Simulation summary

crystal	system	theory	remark	result
clean Ge(100)-p(2×2) with buckled dimers	band of the C-H stretch of CH2 bonded to C and N (the higher in wavenumber of 2 such; one mode per cell) at the reacting site after the step Hf(NEtMe)4 → Hf(NEtMe)3* + NEtMe*, slab model with a cell area of 1.3 nm²	DFT-PBEsol	not checked against measurements; another conformer than in r2SCAN+rVV10; the product may have lower forms	IR intensity per cell with the field normal to the surface 0.0 km/mol
α-AlF₃(011̄2) decorated with a single added AlF₃ unit	ligand transfer F* + HI → I* + HF, which hands I to the added Al atom (originally bonded to 5 F), in-plane supercell area: 1.92 nm2	r²SCAN+rVV10	-	iodine-aluminum distance in the transition-state geometry, for the bond that forms 2.87 Å; hydrogen-fluorine distance in the transition-state geometry, for the bond that forms 1.14 Å; interatomic H-I distance in the activated complex (bond cleaved by the reaction) 1.90 Å; interatomic F-Al distance in the activated complex (bond cleaved by the reaction) 1.81 Å; lower bound on the imaginary frequency of the transition state 222 cm^-1